formula & system & theory & remark & result \\
\hline
gas-phase dissociative electron attachment e⁻ + Ru(CO)2(CNMe) → Ru(CO)2⁻ + CNMe & CNMe: methyl isocyanide & ωB97M-V//ωB97X-D3(BJ) & not checked against measurements & E$_{th}$ (thermochemical, 0 K) 0.58 eV \\
bare C54-TiSi2(001) & C atom (bonded to O and 2 C, and to Si of the surface) of intact adsorbed hexafluoroacetylacetone (enol), coverage 0.64 per nm² & r²SCAN on r²SCAN+rVV10 geometries & the thin slab distorts; the surface is metastable, as it has a lower form & Bader charge on C in the ground state 0.02 e; Bader charge on C in the core-hole state, including the charge of the hole -0.67 e; ΔN$_{Bader}$ of the adsorbate (core-hole state minus ground state, overestimates charge transfer) 0.51 \\